Simulation summary

formula, symmetry, system, functional, result
AcTiO₃, "Pnma, orthorhombic", "wavelength: 633, thickness: 10", DFT (r2SCAN), lowest principal plasma energy 1.14 eV; intermediate-to-maximum principal plasma frequency ratio 0.50; energy width ΔE of the transparent range above the lowest plasmon resonance 0.42 eV; R at 633 nm 7 %; −ε′/ε″ (633 nm) 0.00; lightness L* 30
Mg₃Cd₅SbN, "P4mm, tetragonal", "wavelength: 800, thickness: 10", DFT (r2SCAN), lowest principal plasma energy 0.04 eV; intermediate-to-maximum principal plasma frequency ratio 1
Ca₂Y₄Te₅Cl₂, "R-3m, rhombohedral", -, r2SCAN+rVV10, lowest principal plasma energy 0.13 eV; intermediate-to-maximum principal plasma frequency ratio 1; flat-surface solar absorptance 55 %; visible light transmission (VLT) at 200 nm film thickness 5 %; −ε′/ε″ (555 nm) 0.00; R at 555 nm 13 %
In₂GaO₄, "Fd-3m, cubic", -, DFT (r2SCAN), lowest principal plasma energy 3.59 eV; intermediate-to-maximum principal plasma frequency ratio 1; flat-surface solar absorptance 59 %; visible light transmission (VLT) at 10 nm film thickness 87 %; −ε′/ε″ (633 nm) 0.04; R at 633 nm 18 %
Y₃N₂S, "P-3m1, trigonal", -, DFT (r2SCAN), lowest principal plasma energy 2.07 eV; intermediate-to-maximum principal plasma frequency ratio 1; flat-surface solar absorptance 55 %; visible light transmission (VLT) at 200 nm film thickness 11 %; −ε′/ε″ (555 nm) 0.00; R at 555 nm 10 %
Ca₂YC₆, "I4/mmm, tetragonal", -, DFT (r2SCAN), lowest principal plasma energy 2.25 eV; intermediate-to-maximum principal plasma frequency ratio 1; flat-surface solar absorptance 52 %; visible light transmission (VLT) at 10 nm film thickness 91 %; −ε′/ε″ (633 nm) 0.49; R at 633 nm 24 %
Ta₃WS₈, "Imm2, orthorhombic", -, DFT (r2SCAN), lowest principal plasma energy 0.49 eV; intermediate-to-maximum principal plasma frequency ratio 0.87; flat-surface solar absorptance 69 %; −ε′/ε″ (1064 nm) 0.00; R at 1064 nm 11 %; difference in %R between polarizations (λ = 1064 nm) 8 points
LiMg₃Pd₂AgSn₃, "P3m1, trigonal", -, r2SCAN+rVV10, lowest principal plasma energy 4.77 eV; intermediate-to-maximum principal plasma frequency ratio 1; flat-surface solar absorptance 29 %; visible light transmission (VLT) at 10 nm film thickness 74 %; −ε′/ε″ (633 nm) 2.56; R at 633 nm 78 %
Hf₂Al₃C₄, "P6₃/mmc, hexagonal", -, DFT (r2SCAN), lowest principal plasma energy 0.73 eV; intermediate-to-maximum principal plasma frequency ratio 1; flat-surface solar absorptance 58 %; visible light transmission (VLT) at 200 nm film thickness 1 %; −ε′/ε″ (555 nm) 0.00; R at 555 nm 35 %
palladosilicide (Pd₂Si), -, "wavelength: 633, thickness: 10", DFT (r2SCAN), lowest principal plasma energy 4.22 eV; intermediate-to-maximum principal plasma frequency ratio 0.84; R at 633 nm 51 %; −ε′/ε″ (633 nm) 0.00; lightness L* 77; CIELAB red–green component 0.00
FeW2O6, Immm, "wavelength: 633, thickness: 10", DFT (r2SCAN), lowest principal plasma energy 2.86 eV; intermediate-to-maximum principal plasma frequency ratio 0.71; energy width ΔE of the transparent range above the lowest plasmon resonance 0.20 eV; R at 633 nm 51 %; −ε′/ε″ (633 nm) 1.39; lightness L* 46
Ag₆NiGe₂O₆, "P-31m, trigonal", -, DFT (r2SCAN), lowest principal plasma energy 0.72 eV; intermediate-to-maximum principal plasma frequency ratio 1; flat-surface solar absorptance 47 %; visible light transmission (VLT) at 10 nm film thickness 90 %; −ε′/ε″ (633 nm) 0.00; R at 633 nm 59 %
Ca₄BiSb₃, "Pm-3m, cubic", -, DFT (r2SCAN), lowest principal plasma energy 3.66 eV; intermediate-to-maximum principal plasma frequency ratio 1; flat-surface solar absorptance 54 %; visible light transmission (VLT) at 10 nm film thickness 75 %; −ε′/ε″ (633 nm) 1.52; R at 633 nm 66 %
Y₄BiTiTe₄, "I4/m, tetragonal", "wavelength: 633, thickness: 10", DFT (r2SCAN), lowest principal plasma energy 1.41 eV; intermediate-to-maximum principal plasma frequency ratio 0.88; R at 633 nm 21 %; −ε′/ε″ (633 nm) 0.00; lightness L* 56; CIELAB red–green component -1
KMoO₃, "Pm-3m, cubic", -, DFT (r2SCAN), lowest principal plasma energy 5.08 eV; intermediate-to-maximum principal plasma frequency ratio 1; flat-surface solar absorptance 36 %; visible light transmission (VLT) at 10 nm film thickness 97 %; −ε′/ε″ (633 nm) 3.89; R at 633 nm 78 %
Pr₂Sc₃S₆, "C2/m, monoclinic", -, DFT (r2SCAN), lowest principal plasma energy 3.66 eV; intermediate-to-maximum principal plasma frequency ratio 0.84; flat-surface solar absorptance 55 %; visible light transmission (VLT) at 200 nm film thickness 11 %; −ε′/ε″ (555 nm) 0.00; R at 555 nm 6 %